Calculated properties

Compound & Case & Functional & Length of lattice vector a [angstrom] & Unit-cell parameter b [angstrom] & Mean nearest-neighbour (NN) spacing [angstrom] & Thickness between the outermost atoms [angstrom] & Shortest Mo–neighbor distance in the first coordination shell [angstrom] & Longest center-to-vertex distance in the Mo coordination polyhedron [angstrom] \\
\hline
niobium tin molybdenum sulfide Nb2SnMoS8 & 2D sheet, uniaxial strain of +0.8% parallel to the shortest primitive vector & PBE & 6.969 & 11.52 & 2.463 & 3.181 & 2.421 & 2.474 \\